Calculated properties

rev-vdW-DF2 run on MgPt9Al2 (P4/mmm, no. 123), V_{Al}⁰ center, 48-atom cell, from the pure elements (remark: doubtful: it includes the strain energy of another functional's geometry) finished: defect formation energy = 3.66 eV
r2SCAN+SOC run on ordered ZnSe0.125Te0.875 (Cm, no. 8), F_{i}⁰ center, 32-atom cell, from the pure elements (remark: doubtful: it includes the strain energy of another functional's geometry) finished: defect formation energy = -2.00 eV
PBEsol run on HfTa2V3C6 (P4mm, no. 99), v_{V}⁰ center (site 1 of 3), 48-atom cell, from the pure elements finished: defect formation energy = 4.36 eV
r2SCAN run on Be2CdZn2Se5 (R3m), neutral Se vacancy (next to 4 Zn), 40-atom cell, from the pure elements finished: defect formation energy = 3.95 eV